Q: What does r²SCAN give for an O atom (bonded to 1 In and 3 Zn; 3.32 Å from the defect) at interstitial H (charge -1; as a hydroxyl; nearest metals Zn at 2.3 Å, Zn at 2.5 Å, Ga at 2.6 Å, Zn at 2.6 Å and Ga at 2.7 Å) in amorphous InGaZnO$_{4}$ (a-InGaZnO$_{4}$) (remark: not checked against measurements; a learned potential made the glass; metals trap two of the electrons, and in HSE06 such forms are almost never as stable as charge +1; without the cell's charged background, about 0.2 eV higher per unit of positive charge; with the core hole its sign may differ)?
A: The initial-state chemical shift of the O 1s binding energy from its mean in the defect-free film is 0.24 eV and the O 1s binding energy shift in the initial-state approximation, relative to the same atom without the defect is -0.08 eV.